DFT results

cubic titanium dioxide (Fd3̄m) was studied in Buckingham (force field), where its ΔE (vs. P3121 phase) equals -13.90 meV atom⁻¹.
trigonal Se (P3221) was studied in PBEsol (remark: doubtful: it includes the strain energy of another functional's geometry), where its ΔE (vs. P3121 phase) equals -0.02 meV atom⁻¹.